First-principles data

Crystal & Symmetry & Case & Theory & Remark & Result \\
\hline
WRuRhPt & Pmmm & - & LDA & - & enthalpy of formation -0.2 eV per atom \\
TaVB$_4$ & P6/mmm & - & r²SCAN+SOC & - & density of electronic states g(E) within roughly 0.2 eV on either side of the Fermi level 0.376 states/eV per atom \\
PdCuNiSn2 & P3m1 & - & r2SCAN & without LO-TO splitting & highest optical phonon frequency at Γ 222 1/cm \\
TaIrAuNi & I-4m2 & - & MACE-MPA-0 (machine-learned potential) & - & incompressibility 241 GPa \\
AuPd2Sn2Sb & R-3m & - & HSEsol & - & calculated band gap 0.0 eV \\
ordered Sn$_{0.4}$Ge$_{0.6}$S$_{0.4}$Se$_{0.6}$ & R3m & - & BEEF-vdW & doubtful: it includes the strain energy of another functional's geometry & enthalpy of formation -0.3 eV per atom \\
InGa$_3$Al$_2$Sb$_6$ & P3m1 & - & r2SCAN & doubtful: the gap is so narrow that the bands may be inverted & hole effective mass (harmonic mean over directions) 0.107 m0 \\
YFe$_2$GeSi & I4mm & +0.75% biaxial strain in the (001) plane & r2SCAN & doubtful: it relaxed to a cell whose proportions differ from the given one's by over 8% & net magnetic moment μ 1.0 μB per atom \\
Ti$_4$VMo$_3$C$_4$ & R3m & - & PET-MAD-S 1.6 (machine-learned potential) & - & frequency of the lowest Γ-point optical mode (negative values denote imaginary frequencies) 171.5 1/cm \\
TiW$_3$CN$_3$ & Pmm2 & - & r²SCAN-L & - & volume 10 Å³ per atom \\
CdZnOS & P4/nmm & - & HSE06 & - & calculated band gap 0.0 eV \\
Sr2TeBr2 & R-3m & - & MACE-MPA-0+D3(BJ) (machine-learned potential) & - & incompressibility 14 GPa \\
ordered HgS$_{0.75}$Se$_{0.25}$ & P3m1 & - & PET-MAD-S 1.6 (machine-learned potential) & - & elastic stiffness constant C$_{44}$ 10.63 GPa; isotropic Poisson ratio (VRH) 0.386; polycrystalline longitudinal sound velocity 3.022 km s⁻¹; S-wave velocity of the polycrystalline material 1.301 km s⁻¹; Debye temperature derived from elastic moduli 145.8 K \\
ordered Hg$_{0.25}$Zn$_{0.75}$S$_{0.25}$Se$_{0.75}$ & Cm & - & HSE06 & - & frequency of the lowest Γ-point optical mode (negative values denote imaginary frequencies) 32.94 1/cm \\
ordered Ba$_{0.5}$Sr$_{0.5}$Cd$_2$InGa & Amm2 & - & PET-OMat-S (machine-learned potential) & - & frequency of the lowest Γ-point optical mode (negative values denote imaginary frequencies) 37.90 1/cm \\
ordered In$_{1.5}$Ga$_{0.5}$S$_{1.5}$Se$_{1.5}$ & R3 & -3% biaxial strain in the (0001) plane & SOGGA & - & volume 22 Å³ per atom \\
TiZrGe & I4/mmm & on the lattice of TiVGe & r²SCAN-L & - & density of electronic states g(E) within roughly 0.2 eV on either side of the Fermi level 0.467 states/eV per atom \\
SrAgAuAl$_3$ & P6$_3$/mmc & - & r2SCAN & - & volume 20 Å³ per atom \\
BiIn$_2$LaTe$_6$ & Cm & - & r²SCAN+D3(BJ) & - & electron effective mass m* 0.31 m0 \\
Cs$_2$AuCdI & P4/nmm & at 2 GPa & PBEsol+D3 & - & calculated band gap 0.0 eV \\
ordered NaScS$_{1.5}$Te$_{0.5}$ & C2 & - & PBEsol & - & volume 26 Å³ per atom \\
MgLa2Zn & Fm-3m & - & MACE-MPA-0 (machine-learned potential) & - & frequency of the lowest Γ-point optical mode (negative values denote imaginary frequencies) 82.35 1/cm \\
Cs$_2$KMoCl$_6$ & Fm$\bar{3}$m & - & HSE06 & - & enthalpy of formation -1.8 eV per atom \\
MoCoAl5 & P4/mmm & - & PBEsol & - & incompressibility 139 GPa \\
InB$_3$N$_4$ & P$\bar{4}$3m & +1% biaxial strain in the (111) plane & r2SCAN & - & unit cell dimension a 4.029 Å; theoretical density 5.160 g cm⁻³; average nearest-neighbor distance 1.698 Å; minimum first-shell coordination distance d$_{min}$ of In 1.975 Å; maximum first-shell In–neighbour separation r$_{max}$ 1.977 Å; out-of-plane strain ε$_⊥$ for the (111) orientation -0.687 % \\
ScHf2Rh3 & P4/mmm & - & HSE06 & - & incompressibility 163 GPa \\
Li4AgAu3Te4 & C2/m & - & PBEsol & - & average electronic part of the relative permittivity 10.18; zero-frequency electronic refractive index (directional average) 3.191 \\
L12 PtNi3 & Pm-3m & +2% biaxial strain in the (110) plane, other dimensions held & PBEsol+DMFT & - & largest long-lived d-shell local moment in the paramagnetic state 0.373 μ_B; highest instantaneous on-site magnetic moment of the d electrons 1.065 μ_B; quasiparticle mass renormalization 2.157 \\
TiGa2Al3 & P-4m2 & - & PBEsol & doubtful: the cell is unstable against strain in DFT & elastic stiffness constant C$_{11}$ 154.4 GPa; elastic stiffness constant C$_{12}$ 34.23 GPa; elastic stiffness constant C$_{13}$ 66.72 GPa; elastic stiffness constant C$_{33}$ 195.8 GPa; elastic stiffness constant C$_{44}$ -25.38 GPa \\
ordered Ba$_{0.8}$Ca$_{0.2}$O & I4/m & - & vdW-DF3-opt2 & - & volume 20 Å³ per atom \\
Si3Ge2Sn & I-4m2 & -1.2% uniaxial strain along [001] & PBEsol & - & volume 23 Å³ per atom \\
Sr2MgAlIn2 & Cm & +0.75% uniaxial strain along [010] & r2SCAN & - & maximum first-shell Sr–neighbour separation r$_{max}$ 4.303 Å; average transverse strain -0.190 % \\